Computed values

Crystal; System; Functional; Remark; Areal density of contacts between aluminum in the film and ruthenium in the electrode [per nm²]; Shortest Al(film)–Ru(electrode) distance [Å]; Interatomic distance averaged over Al(film)···Ru(electrode) contacts [Å]
a shorted capacitor of wurtzite AlN (0001) between Ru(0001) electrodes; 8 cation planes thick, hcp Ru strained to fit the film, abrupt single-domain model, with 1/3 H added for each outermost cation at its top interface, polarized away from the top interface, at the interface that the polarization points toward; r2SCAN+rVV10; not checked against measurements; 24.0; 2.63; 2.85